Simulation summary

TiTaZr2Si8 [Cm] | revPBE | electronic density of states near the Fermi level (within about 0.4 eV): 0.356 states/eV per atom